First-principles data

compound; space group; system; functional; remark; result
clean phosphorus-terminated silicon (001) surface, 2×1; -; reaction 2 P (top layer) → P2(g) + a dimer vacancy (desorption of a group V dimer) at the two atoms of one dimer (bare P and bare P), surface cell area 2.36 nm²; HSE06-D3(BJ)//r2SCAN+rVV10; "not checked against measurements; for the first to leave a perfect terrace"; ΔE_rxn (separated products) 6.10 eV
amorphous InGaZnO4 (cooled at 3 K/ps); -; "O atom (bonded to 1 In, 1 Ga and 1 Zn; 3.90 Å from the defect) at interstitial H (charge -1; as H on metal; nearest metals In at 1.8 Å, Zn at 1.9 Å, Zn at 2.1 Å, Zn at 2.3 Å and In at 3.2 Å)"; HSE06 on r2SCAN geometries; "such values missed their lab check; a learned potential made the glass; usually not the lowest form at this charge; includes a lasting rearrangement of the glass"; NQCC C_Q for ¹⁷O 5.27 MHz
TaN; Fm-3m; -; DFT-r2SCAN; -; "Bader charge of Ta (on the site beside 6 N) 1.91 e; Bader charge of N (on the site beside 6 Ta) -1.91 e"
reaction HCl* → Cl* + H* on Ni/Si-terminated NiSi(010) (axes b < a < c); -; -; RPBE//rev-vdW-DF2; the reactant is unbound in this method, so this means little; forward barrier Ea,fwd, referenced to the adsorbed reactant 0.17 eV
hydroxylated monoclinic HfO2(-111), with 2.3 terminal OH and 2.3 bridging OH per nm²; -; "C atom (in C12H27HfO3; bonded to O and 3 C; one of 3 alike) of the adsorbed product of the step O-H* + Hf(OtBu)4 → O-Hf(OtBu)3* + tBuOH, coverage 0.76 per nm²"; PBEsol ΔSCF on r2SCAN+rVV10 geometries; "its lab check passed, but had no case like this; the product may have lower forms"; C 1s BE (vs. E_vac of the adsorbate-free surface, one-point calibration to experiment) 291.85 eV
bare Si(100), with buckled dimers (p(2×2)); -; reaction SnCl4 → SnCl3* + Cl*, 1.18 nm² cell, gas at 10 Pa; transition-state theory on rev-vdW-DF2//r2SCAN+rVV10; "this method missed its lab check on sticking probabilities; a lower, reacted state exists; an upper limit; no saddle was found"; log10 of the fraction of impinging molecules that react at 250 °C 0.0
LuNi2Si2; I4/mmm; -; PBEsol + Boltzmann transport; the same calculation in r2SCAN missed its lab check; "ρa(295 K), phonon-limited 19.9 μΩ-cm; phonon-limited electrical resistivity along c at 295 K 11.1 μΩ-cm; direction-averaged phonon-limited resistivity at 295 K 15.7 μΩ-cm"
bare (0001) face of ruthenium; -; "reaction Ru(cymene)(chd) → Ru(cymene)* + chd* (Ru(cymene)(chd) = (1,3-cyclohexadiene)(p-cymene)ruthenium) at a full inhibitor layer of acetylacetone (enol) (bound by Hacac → C5H7O2* + ½ H2; 2.5 per nm²), surface cell area 1.57 nm², p = 10 Pa"; transition-state theory on rev-vdW-DF2//r2SCAN+rVV10; "not checked against measurements; from a constrained structure, not a true saddle; its electronic state is in doubt; the final products' energy is unknown; the inhibitors move aside, over an unknown barrier; with estimated vibrations"; "log10 of the net rate per site in s⁻¹ at 150 °C, ignoring competing reactions -35.9; log10 of the net rate per site in s⁻¹ at 250 °C, ignoring competing reactions -29.6; log10 of the net rate per site in s⁻¹ at 350 °C, ignoring competing reactions -25.3"
antiparallel bilayer of SnSe2 on HfSe2 midway between AbC AcB and AbC BaC stacking; -; stacking order: bottom → top, anions: uppercase, in-plane lattices: strained to match; r2SCAN+rVV10; not checked against measurements; "total energy relative to the AbC AcB stacking 18.59 meV per unit cell; d_int (distance between the layers' facing atomic planes) 3.284 Å; out-of-plane potential difference (top minus bottom, in vacuum) 1.5 mV"
AuAl; P21/m; 0.2 at.% excess Au, cell with β = 92°; PBEsol + transition-state theory with r2SCAN vibrations; "the same calculation in r2SCAN missed its lab check on diffusion in compounds; a lower path may exist"; "Arrhenius activation energy at 300 °C of the net-transport (not tracer) diffusivity of whole formula units (across (100)) 1.36 eV; log10 of the net-transport (not tracer) diffusivity of whole formula units in cm²/s at 100 °C (across (100)) -22.5; log10 of the net-transport (not tracer) diffusivity of whole formula units in cm²/s at 300 °C (across (100)) -16.1; log10 of the net-transport (not tracer) diffusivity of whole formula units in cm²/s at 400 °C (across (100)) -14.3"
monoclinic (P21/c) ZrO2 with N on 3.12% of the anion sites and compensating vacancies on 1.56% of the O sites; -; clamped to the polar phase's (001) plane at +2% biaxial strain, in its own lowest orientation, Zr32O61N2 cell; DFT-r2SCAN; not checked against measurements; "direction-averaged clamped-strain static permittivity 20.1; εzz(0) at fixed strain, z along the film normal, long and twofold axes perpendicular to z 22.1; one third of the trace of the optical dielectric tensor 4.92; lowest principal static κ at fixed strain 17.3; intermediate principal static dielectric constant at constant strain 20.9; largest principal static εr at constant strain 22.2"
methylated amorphous SiO2 (a model of SiOCH), with 2.8 Si-CH3 and 1.4 OH per nm², carrying the product of O-H* + Ru(tmm)(CO)3 → O-Ru(CO)3(tmm·H)*; -; H2 adsorbed, surface cell area 1.45 nm², p = 10 Pa; transition-state theory on ωB97M-V//r2SCAN+rVV10; "not checked against measurements; one patch of a glass that a learned potential made; the precursor's own reaction is doubtful; the slab may have a lower form"; log10 of the equilibrium site occupancy (fraction of sites) by the intact molecule at 250 °C, neglecting reactions -7.5
bare W(110); -; "reaction [C2H3O2]* + Mo(cht)(CO)3 → [C2H3O2]Mo(cht)(CO)2* + CO (Mo(cht)(CO)3 = tricarbonyl(cycloheptatriene)molybdenum) at a full inhibitor layer of acetic acid (bound by AcOH → C2H3O2* + ½ H2; 7.4 per nm²), less one molecule per cell,, 1.48 nm² cell, gas at 10 Pa"; transition-state theory on optB88-vdW//r2SCAN+rVV10; "not checked against measurements; a lower path may exist; from a constrained structure, not a true saddle; with estimated vibrations"; "log10 of the net rate per site in s⁻¹ at 150 °C, ignoring competing reactions -22.4; log10 of the net rate per site in s⁻¹ at 250 °C, ignoring competing reactions -19.1; log10 of the net rate per site in s⁻¹ at 350 °C, ignoring competing reactions -16.7"
AlAs; -; titanium on the aluminum site (Ti_Al), defect charge +1, carrier-phonon scattering not included; PBEsol (partly with r2SCAN force constants) + T-matrix and Boltzmann transport; "the same calculation in r2SCAN missed its lab check on dopants that give free carriers; the defect's scattering is probably a little low"; "lattice contribution to the thermal conductivity at 300 K with 1 × 10¹⁷ defects per cm³ 70.4 W m-1 K-1; κ_lat(300 K) at a defect concentration of 1×10¹⁸ cm⁻³ 69.3 W m-1 K-1; phonon contribution to the thermal conductivity at 300 K with 1 × 10¹⁹ defects per cm³ 60.9 W m-1 K-1; phonon thermal conductivity at 300 K and a defect density of 1 × 10²⁰ cm⁻³ 33.8 W m-1 K-1; κ_lat(300 K) at a defect concentration of 1×10²¹ cm⁻³ 12.2 W m-1 K-1"
beta-Ga2O3; -; copper on the gallium site (Cu_Ga), charge +1, spin 3/2, on the Ga site with 6 O at a mean 2.00 Å, about Cs symmetry, nucleus: O with 3 Ga at 1.86 to 2.08 Å and 1 Cu at 2.03 Å, 2.03 Å from the atom with the most spin, mean of 2 alike; DFT-HSE06; -; "principal component of A(¹⁷O) with the smallest absolute value -7.97 MHz; principal component of A(¹⁷O) with the second-largest magnitude -8.03 MHz; ¹⁷O A-tensor eigenvalue of largest magnitude -31.3 MHz; A_iso^core(¹⁷O) 6.12 MHz"
CH3CH2C(ads) → CH3CHC(ads) + H(ads) on the Mo(321) surface; -; -; rev-vdW-DF2; this method missed its lab check; forward barrier Ea,fwd, referenced to the adsorbed reactant 0.24 eV
zinc-blende GeSi; F-43m; tungsten on the silicon site (W_Si), 1×10²⁰ neutral defects per cm³, each with 2 unpaired electrons, host modeled as ordered; r2SCAN + T-matrix and Boltzmann transport; "this method missed its lab check; leaves out scattering by the defect's spin or reorientation; the real, disordered material conducts heat much less well"; "average phonon-defect relaxation rate 1/τ at 0.5 THz, mass mismatch only 0.048 ns⁻¹; average phonon-defect relaxation rate 1/τ at 1 THz, mass mismatch only 1.0 ns⁻¹; average phonon-defect relaxation rate 1/τ at 1.5 THz, mass mismatch only 11 ns⁻¹; average phonon-defect relaxation rate 1/τ at 2 THz, mass mismatch only 140 ns⁻¹; average phonon-defect relaxation rate 1/τ at 3 THz, mass mismatch only 56 ns⁻¹; average phonon-defect relaxation rate 1/τ at 4 THz, mass mismatch only 37 ns⁻¹"
the gas-phase dissociative electron attachment e⁻ + XeF4 → XeF3 + F⁻; -; -; CCSD(T)//ωB97X-D3(BJ); not checked against measurements; thermodynamic energy threshold E_thr at 0 K -0.84 eV
bare TiN(100) surface; -; "reaction [C4H9S]* + Ru(C6H6)(chd) → [C4H9S]Ru(C6H6)* + chd (Ru(C6H6)(chd) = (benzene)(1,3-cyclohexadiene)ruthenium) at a full inhibitor layer of butanethiol (bound by BuSH → C4H9S* + ½ H2; 5.6 per nm²), surface cell area 1.78 nm², p = 10 Pa"; transition-state theory on r2SCAN+rVV10; "not checked against measurements; from a constrained structure, not a true saddle; its electronic state is in doubt; the final products' energy is unknown; the reference layer relaxed to a lower form; with estimated vibrations"; "log10 of the net rate per site in s⁻¹ at 150 °C, ignoring competing reactions -63.3; log10 of the net rate per site in s⁻¹ at 250 °C, ignoring competing reactions -51.4; log10 of the net rate per site in s⁻¹ at 350 °C, ignoring competing reactions -43.3"
Ca_Hf–V_O complex at the 180° (010) domain wall in orthorhombic Pca2_1 Hf0.5Zr0.5O2; -; X2^- mode changes sign across the DW, polar layers unshifted (locally Pbca), [001] layered cation ordering, q = 0, pair at (0, 0, 0) and (0.25, -0.25, 0.25) in the nonpolar reference cell, O_3c site, 1 pair/53 Å² of DW, DW motion by O shifts across the cation plane; LDA on r2SCAN+rVV10 geometries; not checked against measurements; "barrier to the wall stepping through the defect in the more favorable direction 0.769 eV; barrier to the wall stepping through the defect in the less favorable direction 0.892 eV; ΔE_barrier for the DW to pass the defect, overall, easier direction 0.845 eV; maximum cumulative energy rise as the domain wall passes the defect, harder direction 0.918 eV; intrinsic domain-wall motion barrier (no defect) for the same wall area 0.766 eV"
gaseous SF2Br; -; name: bromodifluorosulfur; CCSD(T)//ωB97X-D3(BJ); -; ionization energy (adiabatic) 7.97 eV
bixbyite In2O3; Ia-3; N on O's site, charge +3, spin 1, about C1 symmetry, nucleus: O with 4 In at 2.06 to 2.30 Å, 3.22 Å from the atom with the most spin; DFT-HSE06; -; "isotropic hyperfine interaction with the oxygen-17 nucleus -2.07 MHz; ¹⁷O anisotropic HFCC A_aniso (A∥ = A_iso + 2A_aniso) -2.05 MHz; eQV_zz/h at the ¹⁷O nucleus -1.67 MHz; asymmetry of the EFG tensor 0.53; local spin population from Voronoi analysis 0.022 electrons; PAW-sphere s spin population of the atom 0.001 electrons"
cyclo[CH2CHCHCHCHCH] adsorbed on Mo/N-terminated β-Mo2N(001); -; -; rev-vdW-DF2; -; "Bader net charge Q_ads -0.75 e; adsorption-induced work function shift Δφ for a surface area of 1.08 nm² per adsorbate -0.53 eV; highest harmonic vibrational frequency of the adsorbate 3070 1/cm"
wurtzite AlN with La on 8.33% of the cation sites; -; (0001) film at -2% biaxial strain, one quasi-random Al44La4N48 cell; DFT (LDA); not checked against measurements; "lattice constant a 3.098 Å; cell length c 5.107 Å"